Calculated properties

Task: estimate the MACE-MPA-0+D3(BJ) (machine-learned potential) result for BaCaTi₂O₆ [#225] (fixed BaSrTi₂O₆ cell).
Answer: bulk modulus B0 172 GPa

Q: What does r²SCAN give for RuCoNiSi₆ [#156] (ε_biax = +0.75% in the (0001) plane)?
A: The DOS near EF (about ±0.2 eV) is 0.344 states/eV per atom.